Calculations on the (010) facet of Ba2CaUO6 in P21/c (film thickness 12.2 Å) with PBEsol yield a computed minimum vertical band gap of 1.448 eV. Calculations on the (101) facet of Ta5Ga3 in I4/mcm (film thickness 11.3 Å) with rev-vdW-DF2 yield an electron work function of 4.45 eV. Calculations on a two-dimensional structure of WMoSeTe3 in Pmn21 (number of layers: 1) with SCAN (remark: doubtful: it includes the strain energy of another functional's geometry) yield a formation enthalpy of -0.22 eV/atom. With GAM, we obtain for Cu3SbTe2S2 in P1 a density of states within about 0.4 eV of the Fermi energy of 0.401 states/eV per atom. Calculations on the (100) surface of Pd8SbSe2 in C2/m (13.9 Å film) with HSE06 yield an electron work function of 4.81 eV. Calculations on ZrPdBi in Pmma with rev-vdW-DF2 yield a density of states within about 0.4 eV of the Fermi energy of 0.786 states/eV per atom. Calculations on an O dopant on a N site in Mo3Zn2N in P4132 (1/4 substitution) with r²SCAN (remark: doubtful) yield a ΔE_sub of -0.46 eV. With MACE-MPA-0 (machine-learned potential), we obtain for a neutral In vacancy (next to 10 Ca and 2 In) in Ca7In3O2 in Cmmm (24-atom supercell, referenced to the pure elements) a defect formation energy of 1.96 eV.